Simulation summary

Mo6VTa [P4/mmm], neutral vanadium on the Mo site (site 2 of 3), 32-atom cell, μi = μi(pure element) by r²SCAN -> formation enthalpy -0.1 eV